Computed values

[RPBE] Mg impurity in a Σ13 [001](510) symmetric tilt boundary of BCC Mo, solute coverage of 1.32 nm⁻² (remark: the same calculation in r2SCAN missed its lab check): segregation energy at the most stable site, relative to the most stable site in bulk Mo (negative = bound) = -0.79 eV
[DFT-r2SCAN] H diffusion along the coincidence interface of Mo(110) with β-Si3N4(0001), matched at 15:2 surface cells, rotated by 19.5°, Si3N4 strained by 3.6% and 1.5% (remark: this method missed its lab check; an idealized interface): segregation energy from the Mo lattice interior, most stable bulk site as reference (negative = stable segregation) = -1.09 eV